First-principles data

With OFR2, we obtain for rubidium on the barium site in Ba1 Ni1 O3 (P6<sub>3</sub>mc) (1-in-6 replacement) (remark: doubtful) a substitution energy of 4.44 eV.
Calculations on titanium on the zirconium site in Bi2 Fe1 Hf3 Zr3 (P31m) (1-in-9 replacement) with PBEsol yield a substitution energy of 0.42 eV.
With PBEsol, we obtain for indium on the aluminum site (next to 6 Al, 3 Cu and 3 W) in Al8 Cu2 Mo1 W1 (P312) (1-in-24 replacement) a substitution energy of 0.97 eV.
Calculations on platinum on the mercury site in cinnabar HgTe (1-in-12 replacement) with rVV10 (remark: doubtful: it includes the strain energy of another functional's geometry) yield a substitution energy of 0.24 eV.
With HSE06, we obtain for zirconium on the lanthanum site in La1 Mg1 Sn1 (P-62m) (1-in-9 replacement) a substitution energy of 1.55 eV.
Calculations on Fe substituting for Ir in IrGaAl4 (Fddd) (1 in 4) with vdW-DF2 (remark: doubtful: it includes the strain energy of another functional's geometry) yield a substitution energy of 2.24 eV.
Calculations on nickel on the ruthenium site in Ga3 Mg3 Ru2 (P-62m) (1-in-6 replacement) with r2SCAN+rVV10 yield a substitution energy of 0.12 eV.
With LDA, we obtain for aluminum on the sulfur site (site 2 of 3) in S3 Zr1 (P2<sub>1</sub>/m) (1-in-36 replacement) (remark: doubtful: it includes the strain energy of another functional's geometry) a substitution energy of 1.07 eV.
Calculations on indium on the gallium site in Ga1 Mg1 Pt5 (P4/mmm) (1-in-4 replacement) with AM05 (remark: doubtful: it includes the strain energy of another functional's geometry) yield a substitution energy of 1.08 eV.
With HSE06, we obtain for zirconium on the hafnium site in Hf1 P1 Ti1 (P31m) (1-in-9 replacement) a substitution energy of -0.31 eV.
With HSE06, we obtain for gallium on the silicon site (site 3 of 6) in C1 Ge1 Si3 (R3m) (1-in-18 replacement) a substitution energy of 0.82 eV.
Calculations on an indium substitutional in face-centered cubic Co (1-in-27 replacement) with LDA (remark: doubtful: it includes the strain energy of another functional's geometry) yield a substitution energy of 0.64 eV.
With r2SCAN, we obtain for zinc on the silicon site in rutile-type SiO<sub>2</sub> (1-in-8 replacement) (remark: doubtful) a substitution energy of 8.20 eV.
Calculations on carbon on the nitrogen site (site 3 of 7) in N7 Sc4 Y3 (Imm2) (1-in-14 replacement) with TM (remark: doubtful: it includes the strain energy of another functional's geometry) yield a substitution energy of 3.76 eV.
Calculations on tantalum on the indium site (6-fold site) in In3 Pt2 (P-3m1) (1-in-18 replacement) with SCAN+rVV10 (remark: doubtful: it includes the strain energy of another functional's geometry) yield a substitution energy of 0.86 eV.
Calculations on silver on the platinum site in Co2 Ir1 Pt1 (P4/nmm) (1-in-8 replacement) with PET-OMat-S (machine-learned potential) yield a substitution energy of 1.11 eV.
With r2SCAN+rVV10, we obtain for iron on the tantalum site (12-fold site) in B2 Ta3 (P4/mbm) (1-in-18 replacement) a substitution energy of 0.68 eV.
With PET-OMat-S (machine-learned potential), we obtain for Se substituting for P in CuPS (Pnma) (1 in 8) a substitution energy of 1.11 eV.
Calculations on tantalum on the hafnium site (14-fold site) in B1 Ge2 Hf6 (P31m) (1-in-18 replacement) with r2SCAN yield a substitution energy of -0.03 eV.
With HSE06, we obtain for aluminum on the boron site in B1 Ge3 V5 (P6<sub>3</sub>/mcm) (1-in-4 replacement) a substitution energy of 2.20 eV.
With r2SCAN, we obtain for mercury on the indium site in Au1 In1 Sn1 (F-43m) (1-in-8 replacement) a substitution energy of 0.36 eV.
Calculations on silicon on the germanium site in Bi1 Ge1 Te3 (P-1) (1-in-6 replacement) with r2SCAN yield a substitution energy of 0.36 eV.
Calculations on I substituting for Se (site 2 of 4) in In5Ga3Se4S4 (P1) (1 in 8) with rVV10 (remark: doubtful) yield a substitution energy of 0.75 eV.
With PBEsol, we obtain for zinc on the platinum site in Mo1 Pt4 (C2/m) (1-in-24 replacement) a substitution energy of -0.52 eV.
Calculations on lutetium on the platinum site (next to 6 Te) in mitrofanovite Pt<sub>3</sub>Te<sub>4</sub> (1-in-21 replacement) with HSE06 (remark: doubtful) yield a substitution energy of -0.70 eV.
Calculations on phosphorus on the oxygen site in 3R-CuInO<sub>2</sub> (1-in-14 replacement) with r2SCAN yield a substitution energy of 4.82 eV.
With r2SCAN+rVV10, we obtain for selenium on the fluorine site in F1 H2 K3 (Immm) (1-in-5 replacement) a substitution energy of 5.30 eV.
Calculations on Au substituting for Ru in RuSn2 (I4/mcm) (1 in 8) with SevenNet-l3i5 (machine-learned potential) yield a substitution energy of 0.55 eV.
Calculations on molybdenum on the scandium site (site 1 of 2) in S3 Sc2 (Fddd) (1-in-16 replacement) with N12 (remark: doubtful: it includes the strain energy of another functional's geometry) yield a substitution energy of 4.02 eV.
With rVV10, we obtain for antimony on the tellurium site (site 1 of 4) in Hf1 Se2 Te4 Zr2 (P1) (1-in-16 replacement) a substitution energy of 1.25 eV.
Calculations on nitrogen on the oxygen site (2-fold site) in B2 Ba1 Fe2 O7 (R32) (1-in-28 replacement) with mBEEF (remark: not the ground state; doubtful: it includes the strain energy of another functional's geometry) yield a substitution energy of 4.93 eV.
With HSE06, we obtain for cadmium on the copper site in Cu1 In2 P1 Se2 (I-4m2) (1-in-5 replacement) a substitution energy of 0.52 eV.